Computed values

We ran rev-vdW-DF2//r²SCAN+rVV10 on the reaction O-[C6H12BO2]* + MoO2Cl2 → O-MoOCl2(O[C6H12BO2])* at a full inhibitor layer of pinacolborane (bound by HBpin + H* → BC6H12O2* + H2; 2.8 per nm²) on amorphous SiO2 with 4.1 OH per nm² (1.45 nm² cell) (remark: not checked against measurements; one patch of a glass that a learned potential made; the reference layer relaxed to a lower form; the slab has a lower form) and found that its reaction energy (from the separated reactants to the adsorbed products) is -0.02 eV.
When the reaction SiH3OH* → SiH3* + OH* on Mo(321) is calculated with optB88-vdW//rev-vdW-DF2 (remark: not checked against measurements), the reaction energy (each species adsorbed separately) is -1.17 eV.
We ran optB88-vdW//r²SCAN+rVV10 on the reaction C4H7O2* → C4H7O* + O* at a full inhibitor layer of butanoic acid (bound by nPrCOOH → C4H7O2* + ½ H2; 6.3 per nm²) on bare Ru(0001) surface (slab cell with a surface area of 1.57 nm²) (remark: r2SCAN+rVV10 missed its lab check on layers' densities and losses; the products may lie far above their lowest places) and found that its reaction energy (to the adsorbed products) is 1.03 eV.
We ran r²SCAN+rVV10 on the reaction OH* + AcOH → OAc* + H2O (AcOH = acetic acid) on native-oxide model for ruthenium consisting of a disordered RuO$_2$ layer on Ru(0001) with 3.8 OH per square nanometre (slab cell with a surface area of 1.57 nm²) (remark: not checked against measurements; one patch of a glass that a learned potential made; the path is probably at a poor site) and found that its reaction energy (from the separated reactants to the adsorbed products) is -1.26 eV, its reaction energy (from the separated reactants to the separated products) is -0.43 eV and its desorption energy of the gaseous product is 0.83 eV.
When the reaction MoCl5 → MoCl4* + Cl* at a full inhibitor layer of acetic acid (bound by AcOH + OH* → C2H3O2* + H2O; 5.4 per nm²), less one molecule per cell, on amorphous Al$_2$O$_3$ surface with an OH density of 7.2 nm⁻² (slab cell with a surface area of 1.11 nm²) is calculated with r²SCAN+rVV10 (remark: not checked against measurements; one patch of a glass that a learned potential made; the reference layer relaxed to a lower form; the slab has a lower form), the reaction energy (from the separated reactants to the adsorbed products) is 1.33 eV.
We ran RPBE//rev-vdW-DF2 on the reaction ScCp2Cl* + AlH3* → ScCp2* + AlH3Cl* on Al/Sc-terminated Al3Sc(111) (remark: this method puts whole depositions too far uphill) and found that its reaction energy (each species adsorbed separately) is 0.68 eV.
When the reaction CHCOH* → CCOH* + H* on Cu(111) is calculated with RPBE//rev-vdW-DF2 (remark: not checked against measurements), the reaction energy (each species adsorbed separately) is 0.82 eV.
When the reaction C2* → 2 C* on Si-terminated IrSi(011) (axes b < a < c) is calculated with r²SCAN+rVV10//rev-vdW-DF2 (remark: not checked against measurements), the reaction energy (each species adsorbed separately) is 1.22 eV.
When CH$_2$CH(a) → CH$_2$C(a) + H(a) on the Rh(211) facet is calculated with r²SCAN+rVV10//rev-vdW-DF2 (remark: not checked against measurements; the slab's lower magnetic state isn't used), the reaction energy (each species adsorbed separately) is -0.56 eV.
When the reaction HfCl4 → HfCl3* + Cl* at a full inhibitor layer of acetylacetone (enol) (bound by Hacac + OH* → C5H7O2* + H2O; 2.8 per nm²) on model native oxide of Cu: Cu$_2$O(100), bridging OH coverage 5.6 per nm² (slab cell with a surface area of 1.43 nm²) is calculated with HSE06-D3(BJ)//r²SCAN+rVV10 (remark: not checked against measurements; in the adsorbed product the ligand only bridges to the surface), the reaction energy (from the separated reactants to the adsorbed products) is -0.82 eV.
We ran rev-vdW-DF2 on the reaction cyclo[CH(SiCl3)CHCHCHCH]* → (Cp)* + SiCl3* on Ru/Si-terminated CsCl-type RuSi(110) (remark: not checked against measurements) and found that its reaction energy (each species adsorbed separately) is -0.78 eV.
We ran optB88-vdW//rev-vdW-DF2 on the reaction SiH2Cl2* → SiH2Cl* + Cl* on Si/Ti-terminated Ti5Si3(0001) (remark: not checked against measurements; the program warned about an electronic state) and found that its reaction energy (each species adsorbed separately) is -1.67 eV.
We ran rev-vdW-DF2 on the reaction Al(CH3CH(CH2)CH3)I* → Al(CH3CH(CH2)CH3)* + I* on Al-terminated γ-TiAl(110) (remark: this method puts whole depositions too far uphill) and found that its reaction energy (each species adsorbed separately) is 0.02 eV.
We ran optB88-vdW//rev-vdW-DF2 on the reaction Al(acac)Cl* → Al(acac)* + Cl* on Al-terminated θ-CuAl2(001) (acac: acetylacetonate) (remark: this method puts whole depositions too far uphill; the surface itself rearranges) and found that its reaction energy (each species adsorbed separately) is 0.75 eV.
When the reaction AlH(Cp)* → Al(Cp)* + H* on Al/Ir-terminated IrAl(110) is calculated with optB88-vdW//rev-vdW-DF2 (remark: this method puts whole depositions too far uphill), the reaction energy (each species adsorbed separately) is -0.54 eV.
We ran HSE06-D3(BJ)//r²SCAN+rVV10 on the reaction N-H* + HfCl4 → N-HfCl3* + HCl at a full inhibitor layer of butanal (bound by butanal → C4H8O*; 0.9 per nm²) on amorphous Si$_3$N$_4$ with 4.3 NH$_2$ and 4.3 NH per 100 Å² of surface (slab cell with a surface area of 1.16 nm²) (remark: not checked against measurements; its edge-sharing tetrahedra may be unusually reactive; one patch of a glass that a learned potential made; the slab has a lower form) and found that its reaction energy (from the separated reactants to the adsorbed products) is -1.45 eV and its reaction energy (from the separated reactants to the separated products) is -1.00 eV.